Simulation summary

a shorted capacitor of polar (Pca21) Hf0.5Zr0.5O2 (111) between Ru(0001) electrodes, 6 cation planes thick, ordered alloy, hcp Ru strained to fit the film, abrupt single-domain model, polarization counted from cubic fluorite, with Sc in place of all the outermost cations and 1/2 O removed for each outermost cation at its top interface, polarized toward the top interface, at the interface that the polarization points away from / r2SCAN+rVV10 (remark: not checked against measurements) / number of contacts per unit area between film Hf and electrode Ru atoms: 15.5 per nm² / shortest distance from a film hafnium atom to an electrode ruthenium atom: 3.00 Å / mean separation of film Hf and electrode Ru atoms in contact across the interface: 3.43 Å